Simulation summary

| formula | case | method | remark | result |
|---|---|---|---|---|
| vacant Al site close to the coherent, pseudomorphic Al0.25Ga0.75N/GaN(0001) interface | d = 6.1 Å into Al0.25Ga0.75N from interface 2, (000-1) N-face of GaN abutting Al0.25Ga0.75N, NN: 4 N | HISS | one site in one model; the same calculation in HSE06 missed its lab check | ε(0/-1) − E_VBM, GaN 1.61 eV; ε(-1/-2) − E_VBM, GaN 2.16 eV |
| an O vacancy near the interface of Al2O3 on GaN(0001) | 4.8 Å into the amorphous Al2O3 from interface 1, the Ga face, (0001), of GaN against Al2O3 | DFT (r2SCAN) | one site in one model; a metastable level in HSE06; a lower state of another sort isn't counted; a lower structure may be missing; the same calculation in HSE06 missed its lab check | ε(+2/+1) − E_VBM, GaN 1.82 eV |